Calculated properties

We ran PBEsol on HSE06 geometries on an O vacancy (charge 0; 6.2 Å into the amorphous SiO2 from the interface; nearest its centre are Si at 1.4 Å, Si at 1.4 Å and O at 2.3 Å) in a stack of monoclinic HfO2(001) on amorphous SiO2 (remark: atoms' shifts narrowly missed their lab check; one small model of the interface) and found that its initial-state contribution to the defect-induced Si 2p binding-energy shift ΔE_B of an individual atom 3.3 Å from the defect center (algebraically higher of 2 distinct shifts at that distance) is -0.02 eV, its defect-induced initial-state O 1s core-level shift for one atom 3.5 Å from the defect center is 0.03 eV, its defect-induced initial-state Si 2p core-level shift for one atom 3.6 Å from the defect center is 0.00 eV, its defect-induced initial-state O 1s core-level shift for one atom 3.7 Å from the defect center is -0.02 eV, its defect-induced initial-state Si 2p core-level shift for one atom 3.7 Å from the defect center is 0.06 eV and its defect-induced initial-state O 1s core-level shift for one atom 3.8 Å from the defect center is 0.06 eV.
When two-step (AB) thermal ALD of Ir on single-crystal Ir(111), A = IrH(PF3)4, B = N2O (doses: 10 Pa for 2 s then 100 Pa for 10 s, with 5 s purges) is calculated with a mean-field microkinetic model on r2SCAN+rVV10//rev-vdW-DF2 (worse than guessing on published processes) (remark: this model missed its lab check; self-limited growth; growth that counts as self-limited may still rise with the dose), the net growth per cycle of iridium at a deposition temperature of 400 °C is 0.68 atoms/nm².
When an In atom (bonded to 5 O; 2.83 Å from the defect) at interstitial H (charge -1; as a hydroxyl; nearest metals In at 2.6 Å, In at 2.7 Å, In at 2.8 Å, Zn at 3.2 Å and In at 3.2 Å) in a-InGaZnO (In:Ga:Zn = 4:1:1) is calculated with DFT (r2SCAN) (remark: such values missed their lab check, which had only other elements; a learned potential made the glass; it may ionize in a larger cell; metals trap two of the electrons, and in HSE06 such forms are almost never as stable as charge +1), the ¹¹⁵In NMR quadrupolar coupling parameter C_Q is 98 MHz and the asymmetry parameter η of the electric field gradient tensor is 0.76.
When a C atom (bonded to 3 H and N; one of 8 alike) of intact adsorbed Zr(NMe2)4 on clean (110)-oriented NiAl surface (areal coverage of 1.08 per square nanometer) is calculated with PBEsol ΔSCF on r2SCAN+rVV10 geometries (remark: not checked against measurements), the core-level C 1s binding-energy shift (relative to C bonded to 3 H and N in gaseous Zr(NMe2)4, a mean over 8 such atoms, after adding the adsorbate-free surface's work function) is -0.76 eV.
When Ni [Fm-3m] (in shear on (110) along [001], other stresses relaxed) is calculated with DFT (r2SCAN), the true (Cauchy) shear stress when sheared by 1.4% is 2.08 GPa, the true (Cauchy) shear stress when sheared by 3.5% is 5.18 GPa, the true (Cauchy) shear stress when sheared by 7% is 10.2 GPa, the true (Cauchy) shear stress when sheared by 10.5% is 14.8 GPa and the true (Cauchy) shear stress when sheared by 14% is 19.0 GPa.
When an In atom (bonded to 5 O; 3.20 Å from the defect) (the higher in coupling of 2 such) at interstitial H (charge -1; as H on metal; nearest metals In at 1.8 Å, In at 2.0 Å, In at 3.1 Å, In at 3.2 Å and In at 3.2 Å) in amorphous In2O3 is calculated with HSE06 on r2SCAN geometries (remark: such values missed their lab check, which had only other elements; a learned potential made the glass; usually not the lowest form at this charge), the ¹¹⁵In NMR quadrupolar coupling parameter C_Q is 127 MHz.
When a bilayer of GaSe-type GaInS2 (S-In-Ga-S from the bottom) on SnS2 in AbC AbbA stacking (sites lettered from the bottom, anions in capitals, strained to a common lattice) is calculated with optB86b-vdW (remark: not checked against measurements), the E_VBM − E_vac (top side) is -6.217 eV and the E_C − E_vac,top is -5.035 eV.
We ran TASK on r2SCAN geometries on AlN:O (P6_3mc, N_O = 6.7×10²⁰ cm⁻³, substitutional on 1.39% of the N sublattice) (periodic charge-neutral doping, pristine r2SCAN lattice constants, SOC not included) (remark: not checked against measurements; the Fermi level is uncertain; the sampled k-points may miss some valleys) and found that its E_F − E_C is 0.708 eV.
When a Bi dopant on a Mg site (Bi_Mg) in MgAl2O4 spinel [Fd-3m] is calculated with DD-RSH-CAM, the shortest Bi–O bond length, q = +3 is 1.94 Å, the displacement of Bi from the lattice site in charge state +3 is 0.01 Å, the shortest Bi–O bond length, q = +2 is 2.04 Å, the displacement of Bi from the lattice site in charge state +2 is 0.01 Å, the shortest Bi–O bond length, q = +1 is 2.12 Å and the displacement of Bi from the lattice site in charge state +1 is 0.00 Å.
When the reaction Al-O + HBr → Al-Br + H-O of one molecule with one Al-O bond in amorphous Al2SiO5 (at one 1.81 Å bond picked as typical, with the attacked Al bonded to 4 O, and the leaving O to 3 Al at angles of 110° and 115° to the bond) is calculated with r2SCAN+rVV10 (remark: not checked against measurements; a learned potential made the glass; the search is unsure in glasses with a metal), the initial-state energy (molecule next to the bond) referenced to the free gas and the bare glass is 1.84 eV.
We ran PBEsol on r2SCAN geometries on one impact of a neutral 50 eV Ar atom on chlorinated m-HfO2(-111) with 2.3 on-top Cl and 6.9 bridge-site Cl per nm² (0° incidence, aimed 0.1 Å from the midpoint of the widest opening between the uppermost atoms, line of flight 0.14 Å from an O atom lying 0.6 Å beneath the top and 1.89 Å from a Hf atom lying 0.1 Å beneath the top, T_slab = 0 K, at the force maximum on the projectile) (remark: not checked against measurements; one trajectory, not a mean) and found that its potential energy relative to the slab at rest and the projectile at infinity is 18.68 eV.
We ran DFT (r2SCAN) on a Zn atom (bonded to 4 O at 1.93 to 2.12 Å) in Ga-Zn-O in the amorphous phase (Ga:Zn at. ratio 1:5) (sample 6, generated by quenching, no defect introduced) (remark: such values missed their lab check; a learned potential made the glass) and found that its nuclear quadrupole coupling constant C_Q of ⁶⁷Zn is 24.4 MHz and its asymmetry parameter η of the electric field gradient tensor is 0.45.
We ran r2SCAN+rVV10 on the ligand transfer F* + SiCl4 → Cl* + SiFCl3, which hands Cl to a top Zr atom (originally bonded to 6 F; already with 2 Cl in place of as many F) on β-ZrF4(100) (1.54 nm² cell) (remark: this method missed its lab check on barriers) and found that its activation energy from the adsorbed state is 1.56 eV, its saddle-point energy relative to the separated reactants is 1.00 eV and its E_a,rev (from the adsorbed products) is 0.78 eV.
When gaseous Se(OH)2 (name: dihydroxoselenium) is calculated with binary-encounter-Bethe (BEB) theory on G0W0 levels//ωB97X-D3(BJ) (remark: not checked against measurements), the total electron impact ionisation cross-section at 10 eV is 0.149 Å², the total electron impact ionisation cross-section at 12 eV is 0.520 Å², the total electron impact ionisation cross-section at 15 eV is 1.36 Å², the total electron impact ionisation cross-section at 20 eV is 3.02 Å², the total electron impact ionisation cross-section at 30 eV is 5.42 Å² and the total electron impact ionisation cross-section at 50 eV is 7.51 Å².
When a Ga dangling bond back-bonded to three As atoms near the HfO2/GaAs(110) interface (1.0 Å into the GaAs from interface 1, the upper (110) face of GaAs against HfO2, total charge +1, reaction: Ga-H + H on an anion → bare Ga + H2) is calculated with DFT (r2SCAN) (remark: one path at one site in one model; the reactants have a lower arrangement; not checked against measurements), the forward reaction barrier is 0.44 eV and the reaction energy, ΔE is 0.13 eV.
We ran PBEsol on HSE06 geometries on a Ca–Y defect pair (Ca_Al–Y_Al) in AlN (charge +1, spin 1, about Cs symmetry, nucleus: N with 4 Al at 1.85 to 1.90 Å, 2.79 Å from the atom with the most spin, mean of 2 alike) and found that its isotropic hyperfine parameter A_iso of ¹⁴N is 1.19 MHz, its ¹⁴N anisotropic hyperfine constant b (A∥ = a + 2b) is 2.02 MHz and its spin-up minus spin-down electron count in the atom's Voronoi cell is 0.076 electrons.
When H at an interstitial site near the interface between (0001)-oriented 4H-SiC and its Al2O3 overlayer (2.4 Å into the amorphous Al2O3 from interface 2, the C face, (000-1), of 4H-SiC against Al2O3, bonded to 1 O at charge +1, bonded to 2 Al at charge -1, Fermi level at the VBM of 4H-SiC, against H2 molecules) is calculated with DFT (r2SCAN) (remark: one site in one model; the H stays a proton, with its electrons on the stack's own atoms; not checked against measurements), the E_form(q = 0) is 2.55 eV.
When the gas-phase ion-pair formation e⁻ + SnCl(NMe2)2 → SnCl(NMe2)⁻ + NMe2⁺ (rearranged) + e⁻ is calculated with B2GP-PLYP-D3(BJ)//ωB97X-D3(BJ) (remark: not checked against measurements), the thermodynamic energy threshold E_thr at 0 K is 5.60 eV.
When RuO4 adsorbed on Ru/Si-terminated CsCl-type RuSi(110) precovered with 4.1 N(CH3)2 per nm² (in-plane cell area 0.97 nm²) is calculated with RPBE//rev-vdW-DF2 (remark: the same calculation in rev-vdW-DF2 missed its lab check on clean surfaces; the surface itself rearranges; the layer rearranges into a higher form than its reference, and a lower one may exist; an adsorbed state may be short-lived), the binding energy to the surface (negative if bound) is -1.83 eV and the ΔΔE_ads vs. clean surface (positive = weaker binding) is 1.32 eV.
We ran r2SCAN on HSE06 geometries on an As–As defect pair (As_Ge–As_Ge) in rutile GeO2 [P4_2/mnm] (+1 charge state, S = 1/2, near-C2v symmetry) (remark: this charge is never the stable one) and found that its sum of As atomic spin populations is 0.29 electrons, its sum of Ge atomic spin populations is 0.10 electrons and its sum of O atomic spin populations is 0.62 electrons.
When the reaction Ti(CH3)2Cp2* → Ti(CH3)Cp2* + CH3* on Si-terminated C54-TiSi2(111) precovered with 13.2 H per nm² (in-plane cell area 1.82 nm²) is calculated with rev-vdW-DF2 (remark: this method missed its lab check on clean surfaces' barriers; the surface itself rearranges; the layer rearranges into a lower form than its reference; the layer has a lower arrangement that the search missed; counts from the reactant's rearranged layer; the top may be too high, as its layer is in a higher form than the reactant's; the search may have missed a lower arrangement of the layer; may include a further rebuilding of the surface; only an estimate, as no saddle converged), the E_a from the adsorbed reactant is 0.85 eV.
When an O vacancy with added NH near the interface of HfO2/SiO2 on Si(001) (model 2) (0.0 Å into the Si from interface 1, the upper (001) face of Si against SiO2) is calculated with hybrid DFT (HSE06) (remark: one site in one model), the total spin magnetic moment (q = 0) is 0.00 μB.
We ran rev-vdW-DF2 on the TS for inward diffusion of N at W(110) (end states: most stable surface site and most stable subsurface site down to 2.15 Å, moving atom: the most weakly adsorbed of 6 N per cell (10.5 nm⁻²), others remain adsorbed) (remark: the saddle leads to a state with another adatom moved) and found that its z(N) − z(top atoms of clean surface) is -0.52 Å, its shortest N–W distance is 1.92 Å, its distance between N and its nearest N neighbour in the adsorbed layer is 2.78 Å and its Bader charge of the nitrogen atom is -1.43 e.
We ran transition-state theory with Eckart tunneling on ωB97M-V//ωB97X-D3(BJ) on the metathesis reaction InHF2 + SiH4 → InH2F + SiH3F in the gas phase (remark: not checked against measurements; overstated, as the saddle lies below the reactants) and found that its log₁₀ reaction probability per collision (100 °C, high-pressure limit) is -4.3, its log₁₀ reaction probability per collision (200 °C, high-pressure limit) is -4.2, its log₁₀ reaction probability per collision (300 °C, high-pressure limit) is -4.1 and its log₁₀ reaction probability per collision (400 °C, high-pressure limit) is -4.0.